First-principles data

gallium arsenide (F-43m), As vacancy in the core of a perfect screw dislocation, Burgers vector 1/2⟨110⟩, line along ⟨110⟩, core structure: glide set, reconstructed with a double period, one defect per 16.0 Å of line; r²SCAN; lowest-energy site to core center distance (q = -1): 0.7 Å; Voronoi excess volume, before segregation, of its most favourable core site at charge -1: 5.6 %
W (Im-3m), P on W's site at the 1/2⟨111⟩ edge dislocation, Burgers vector 1/2⟨111⟩, line along ⟨112⟩, glide plane (110), one defect per 7.7 Å of line; PBEsol; lowest-energy site to core center distance: 0.7 Å